DFT results

formula	space group	case	method	volume [Å3/atom]
orthorhombic B₂CoFe₂	Immm	-	PBEsol	8
tetragonal Ba₂CdN₂	I4/mmm	uniaxial strain ∥ [110]: -0.5%	r²SCAN	24